Computed values

* the gas-phase dissociation dmp → (CH3)2NCH2CH2 + CH2, parent molecule: 3-dimethylaminopropyl radical: B2GP-PLYP-D3(BJ)//ωB97X-D3(BJ) (remark: not checked against measurements) bond dissociation energy at 0 K 4.13 eV